Compound & Case & Theory & Remark & Result \\
\hline
α-cristobalite SiO2 (101) slab, NH2 coverage 4.9 nm⁻² & etch step (*O)3SiF + HF(g) → (*O)2SiF2 + *OH (HF breaking the Si-O back bond, with a neighbouring group of the surface as the proton's relay), 1.63 nm² cell & transition-state theory on rev-vdW-DF2//r2SCAN+rVV10 & r2SCAN+rVV10 missed its lab check on barriers; the surface is metastable, as it has a lower form & log10 of the forward rate per vacant site (s⁻¹) from the gas at a reactant partial pressure of 1 Torr and 25 °C -5.8; log10 of the forward rate per vacant site (s⁻¹) from the gas at a reactant partial pressure of 1 Torr and 250 °C -2.4; log10 of the forward rate per vacant site (s⁻¹) from the gas at a reactant partial pressure of 1 Torr and 600 °C -0.5; decadic logarithm of the barrier-crossing rate constant in s⁻¹ from the adsorbed state at 25 °C -5.7; decadic logarithm of the barrier-crossing rate constant in s⁻¹ from the adsorbed state at 250 °C 2.0; decadic logarithm of the barrier-crossing rate constant in s⁻¹ from the adsorbed state at 600 °C 6.1 \\
4H-SiC(000-1), with one H on each top C atom & etch step H2O2(g) → H2O (near the surface, with no covalent bond to it) + O (on the site's neighbour Si and a further C), with the surface's Si-C parted (the first reaction of H2O2 near the C-Si back bond of (*Si)3CH), 0.98 nm² cell & transition-state theory on HSE06-D3(BJ)//r2SCAN+rVV10 & r2SCAN+rVV10 missed its lab check on barriers; a structure isn't fully relaxed; another bond may react more easily; on the hexagonally stacked one of this polytype's two terraces & log10 of the forward rate per vacant site (s⁻¹) from the gas at a reactant partial pressure of 1 Torr and 25 °C -31.8; log10 of the forward rate per vacant site (s⁻¹) from the gas at a reactant partial pressure of 1 Torr and 250 °C -17.1; log10 of the forward rate per vacant site (s⁻¹) from the gas at a reactant partial pressure of 1 Torr and 600 °C -9.0; decadic logarithm of the barrier-crossing rate constant in s⁻¹ from the adsorbed state at 25 °C -25.6; decadic logarithm of the barrier-crossing rate constant in s⁻¹ from the adsorbed state at 250 °C -9.8 \\
H-covered Ge(111) & reaction GeH3SiH3(g) + H* → SiH3* + GeH4(g) (exchange with a surface group; the two bonds swap partners) at a surface Ge atom, 1.25 nm² cell & transition-state theory on ωB97M-V//r2SCAN+rVV10 with a CCSD(T) cluster correction & not checked against measurements & log10 of the rate in s⁻¹ per unoccupied site for gas-phase reactant at 1 Torr crossing the barrier at 300 °C -17.3; log10 of the rate in s⁻¹ per unoccupied site for gas-phase reactant at 1 Torr crossing the barrier at 400 °C -14.3; log10 of the rate in s⁻¹ per unoccupied site for gas-phase reactant at 1 Torr crossing the barrier at 500 °C -12.1; log k (base 10, s⁻¹) referenced to the adsorbed state, T = 300 °C -8.9; log k (base 10, s⁻¹) referenced to the adsorbed state, T = 400 °C -5.7; log k (base 10, s⁻¹) referenced to the adsorbed state, T = 500 °C -3.3 \\
hydroxylated rutile SnO2(110) with 4.7 terminal OH and 4.7 μ-OH per nm² & reaction O-H* + SnH4 → O-SnH3* + H2 (first ligand exchange), 1.29 nm² cell & transition-state theory on RPBE//r2SCAN+rVV10 & r2SCAN+rVV10 missed its lab check on barriers; sensitive to the slab's thickness & log10 of the rate in s⁻¹ per unoccupied site for gas-phase reactant at 1 Torr crossing the barrier at 100 °C -15.2; log10 of the rate in s⁻¹ per unoccupied site for gas-phase reactant at 1 Torr crossing the barrier at 200 °C -11.6; log10 of the rate in s⁻¹ per unoccupied site for gas-phase reactant at 1 Torr crossing the barrier at 300 °C -9.1; log10 of the rate in s⁻¹ per unoccupied site for gas-phase reactant at 1 Torr crossing the barrier at 400 °C -7.4 \\
Si(001)-(2×1) with SB steps having rebonded edges and H passivation away from the reaction site & reaction SiH3CH3(g) → SiH3* + CH3* (dissociative adsorption) at the two atoms of the upper terrace's last dimer (bare Si and bare Si), 4.73 nm² cell & transition-state theory on HSE06-D3(BJ)//r2SCAN+rVV10 with a CCSD(T) cluster correction & r2SCAN+rVV10 missed its lab check on barriers; a bare dimer is flat rather than buckled in some state & log10 of the rate in s⁻¹ per unoccupied site for gas-phase reactant at 1 Torr crossing the barrier at 400 °C -7.6; log10 of the rate in s⁻¹ per unoccupied site for gas-phase reactant at 1 Torr crossing the barrier at 600 °C -5.4; log10 of the rate in s⁻¹ per unoccupied site for gas-phase reactant at 1 Torr crossing the barrier at 800 °C -4.0; log10 of the rate in s⁻¹ per unoccupied site for gas-phase reactant at 1 Torr crossing the barrier at 1000 °C -3.0; log k (base 10, s⁻¹) referenced to the adsorbed state, T = 400 °C 1.8 \\
otherwise adsorbate-free InN(11-20) surface & reaction H2O(g) + CH3* → OH* + CH4(g) (exchange with a surface group; the molecule's H atom bonds to the surface group's C atom, and the rest of the molecule stays on the surface) at a surface In atom, a neighbouring N bears H, 1.40 nm² cell & transition-state theory on rev-vdW-DF2//r2SCAN+rVV10 & not checked against measurements & log10 of the rate in s⁻¹ per unoccupied site for gas-phase reactant at 1 Torr crossing the barrier at 400 °C 1.9; log10 of the rate in s⁻¹ per unoccupied site for gas-phase reactant at 1 Torr crossing the barrier at 550 °C 1.8; log10 of the rate in s⁻¹ per unoccupied site for gas-phase reactant at 1 Torr crossing the barrier at 700 °C 1.8; log k (base 10, s⁻¹) referenced to the adsorbed state, T = 400 °C 4.1; log k (base 10, s⁻¹) referenced to the adsorbed state, T = 550 °C 5.6; log k (base 10, s⁻¹) referenced to the adsorbed state, T = 700 °C 6.6 \\
clean GaSb(110) surface & etch step CH2F2(g) → CH2F (on 1 Sb) + F (on 1 Ga) (CH2F2 breaking its C-F bond), 1.58 nm² cell & transition-state theory on HSE06-D3(BJ)//r2SCAN+rVV10 & not checked against measurements & log10 of the forward rate per vacant site (s⁻¹) from the gas at a reactant partial pressure of 1 Torr and 25 °C -10.4; log10 of the forward rate per vacant site (s⁻¹) from the gas at a reactant partial pressure of 1 Torr and 250 °C -5.1; log10 of the forward rate per vacant site (s⁻¹) from the gas at a reactant partial pressure of 1 Torr and 600 °C -2.0; decadic logarithm of the barrier-crossing rate constant in s⁻¹ from the adsorbed state at 25 °C -4.3; decadic logarithm of the barrier-crossing rate constant in s⁻¹ from the adsorbed state at 250 °C 2.7; decadic logarithm of the barrier-crossing rate constant in s⁻¹ from the adsorbed state at 600 °C 6.5 \\
β-ZrF4(100) with one ZrF4 adunit & ligand transfer F* + AlCl(CH3)2 → Cl* + AlF(CH3)2, which hands Cl to the added Zr atom (originally bonded to 6 F; already with 1 Cl in place of as many F), 1.54 nm² cell & transition-state theory on RPBE//r2SCAN+rVV10 & r2SCAN+rVV10 missed its lab check on barriers; a lower path may exist; the products lie above the transition state & base-10 logarithm of the forward rate per unoccupied site in s⁻¹, from the gas at 1 Torr, 250 °C -2.0; base-10 logarithm of the forward rate per unoccupied site in s⁻¹, from the gas at 1 Torr, 350 °C -1.8; common logarithm of the elementary-step rate constant in s⁻¹ at 150 °C, referenced to the adsorbed state 4.9; common logarithm of the elementary-step rate constant in s⁻¹ at 250 °C, referenced to the adsorbed state 6.4; common logarithm of the elementary-step rate constant in s⁻¹ at 350 °C, referenced to the adsorbed state 7.4 \\
anatase TiO2(001) surface hydroxylated with 4.7 singly coordinated (terminal) OH per nm² & reaction O-TiF3* + H2O → O-TiF2(OH)* + HF (co-reactant's ligand exchange; following O-H* + TiF4 → O-TiF3* + HF; the grafted Ti is bonded to one O and one OH of the surface), 1.28 nm² cell & transition-state theory on rev-vdW-DF2//r2SCAN+rVV10 & r2SCAN+rVV10 missed its lab check on barriers; the products lie above the transition state & log10 of the rate in s⁻¹ per unoccupied site for gas-phase reactant at 1 Torr crossing the barrier at 100 °C -0.9; log10 of the rate in s⁻¹ per unoccupied site for gas-phase reactant at 1 Torr crossing the barrier at 200 °C -0.4; log10 of the rate in s⁻¹ per unoccupied site for gas-phase reactant at 1 Torr crossing the barrier at 300 °C -0.1; log10 of the rate in s⁻¹ per unoccupied site for gas-phase reactant at 1 Torr crossing the barrier at 400 °C 0.2; log k (base 10, s⁻¹) referenced to the adsorbed state, T = 100 °C 3.1; log k (base 10, s⁻¹) referenced to the adsorbed state, T = 200 °C 5.0 \\
hydroxylated α-Al2O3(0001), with 15.3 bridging OH per nm² & reaction O-Si(OEt)3* + H2O → O-Si(OH)(OEt)2* + EtOH (co-reactant's ligand exchange; following O-H* + Si(OEt)4 → O-Si(OEt)3* + EtOH; the grafted Si is bonded to one O of the surface), 1.37 nm² cell & transition-state theory on r2SCAN+rVV10 & this method missed its lab check on barriers & log10 of the gas-surface reaction rate per available site (s⁻¹) at a reactant partial pressure of 1 Torr and 100 °C -11.7; log10 of the gas-surface reaction rate per available site (s⁻¹) at a reactant partial pressure of 1 Torr and 200 °C -9.1; log10 of the gas-surface reaction rate per available site (s⁻¹) at a reactant partial pressure of 1 Torr and 300 °C -7.3; log10 of the gas-surface reaction rate per available site (s⁻¹) at a reactant partial pressure of 1 Torr and 400 °C -6.1; decadic logarithm of the unimolecular rate constant (s⁻¹) for reaction of the adsorbed complex at 100 °C -9.5; decadic logarithm of the unimolecular rate constant (s⁻¹) for reaction of the adsorbed complex at 200 °C -5.2 \\
amorphous Si3N4 with NH2 and NH surface densities of 4.3 and 4.3 nm⁻² & etch step (*N)2(*NH)Si(NH2) + HF(g) → (*N)2SiF(NH2)···*NH2 (HF adding across the Si-N back bond (to *NH), with a neighbouring group of the surface as the proton's relay), at the Si that starts bonded to N at 1.71, N at 1.71, N at 1.81 and N at 1.85 Å, 1.16 nm² cell & transition-state theory on r2SCAN+rVV10 & this method missed its lab check on barriers; a higher saddle may lie on the way; its edge-sharing tetrahedra may be unusually reactive; one patch of a glass that a learned potential made; one site of one small amorphous model; the saddle covers only a later part of the step; the surface is metastable, as it has a lower form & log10 of the forward rate per vacant site (s⁻¹) from the gas at a reactant partial pressure of 1 Torr and 250 °C -4.6; log10 of the forward rate per vacant site (s⁻¹) from the gas at a reactant partial pressure of 1 Torr and 600 °C -1.8; decadic logarithm of the barrier-crossing rate constant in s⁻¹ from the adsorbed state at 25 °C -13.4; decadic logarithm of the barrier-crossing rate constant in s⁻¹ from the adsorbed state at 250 °C -1.9; decadic logarithm of the barrier-crossing rate constant in s⁻¹ from the adsorbed state at 600 °C 4.3 \\
uncovered Nb(110) surface & etch step CH3F(g) → CH3 (on 3 Nb) + F (on 3 Nb) (CH3F breaking its C-F bond), 1.23 nm² cell & transition-state theory on rev-vdW-DF2//r2SCAN+rVV10 & not checked against measurements & base-10 logarithm of the forward rate per unoccupied site in s⁻¹, from the gas at 1 Torr, 25 °C 2.0; base-10 logarithm of the forward rate per unoccupied site in s⁻¹, from the gas at 1 Torr, 250 °C 2.7; base-10 logarithm of the forward rate per unoccupied site in s⁻¹, from the gas at 1 Torr, 600 °C 3.3; common logarithm of the elementary-step rate constant in s⁻¹ at 25 °C, referenced to the adsorbed state 7.3; common logarithm of the elementary-step rate constant in s⁻¹ at 250 °C, referenced to the adsorbed state 9.7; common logarithm of the elementary-step rate constant in s⁻¹ at 600 °C, referenced to the adsorbed state 11.0 \\
diamond(100)-(2×1), with one H on each dimer atom & etch step (*C)2(*CH)CH + CF3(g) → (*C)2(*CH)C• + CHF3(g) (CF3• taking H), 1.01 nm² cell & transition-state theory on HSE06-D3(BJ)//r2SCAN+rVV10 with a CCSD(T) cluster correction & this method missed its lab check on barriers; semilocal DFT tends to lower or remove radicals' barriers & log10 of the forward rate per vacant site (s⁻¹) from the gas at a reactant partial pressure of 1 Torr and 25 °C -1.6; log10 of the forward rate per vacant site (s⁻¹) from the gas at a reactant partial pressure of 1 Torr and 250 °C 0.2; log10 of the forward rate per vacant site (s⁻¹) from the gas at a reactant partial pressure of 1 Torr and 600 °C 1.5; decadic logarithm of the barrier-crossing rate constant in s⁻¹ from the adsorbed state at 25 °C 7.2 \\
Si0.5Ge0.5(100) surface with every dimer capped by OH at Si and H at Ge, on alternating sides of the row & reaction O-H* + WF6 → O-WF5* + HF (first ligand exchange), 1.22 nm² cell & transition-state theory on r2SCAN+rVV10 & this method missed its lab check on barriers; one random arrangement of the alloy & log10 of the rate in s⁻¹ per unoccupied site for gas-phase reactant at 1 Torr crossing the barrier at 100 °C 0.6; log10 of the rate in s⁻¹ per unoccupied site for gas-phase reactant at 1 Torr crossing the barrier at 200 °C 0.5; log10 of the rate in s⁻¹ per unoccupied site for gas-phase reactant at 1 Torr crossing the barrier at 300 °C 0.6; log10 of the rate in s⁻¹ per unoccupied site for gas-phase reactant at 1 Torr crossing the barrier at 400 °C 0.6; log k (base 10, s⁻¹) referenced to the adsorbed state, T = 100 °C 5.9; log k (base 10, s⁻¹) referenced to the adsorbed state, T = 200 °C 7.4 \\
H-covered AlN(000-1) & reaction NH2(g) + H* → NH3(g) (abstraction by a radical) at a surface N atom, H on three top atoms in four, 1.00 nm² cell & transition-state theory on r2SCAN+rVV10 & this method missed its lab check on barriers; the barrier may be largely the molecule's release from another site & log10 of the gas-surface reaction rate per available site (s⁻¹) at a reactant partial pressure of 1 Torr and 1100 °C 3.9; log10 of the gas-surface reaction rate per available site (s⁻¹) at a reactant partial pressure of 1 Torr and 1350 °C 4.0; log10 of the gas-surface reaction rate per available site (s⁻¹) at a reactant partial pressure of 1 Torr and 1600 °C 4.1; decadic logarithm of the unimolecular rate constant (s⁻¹) for reaction of the adsorbed complex at 1100 °C 12.4 \\